- KRhSe2 in R-3m, No. 166: mBJ electron effective mass 0.45 mₑ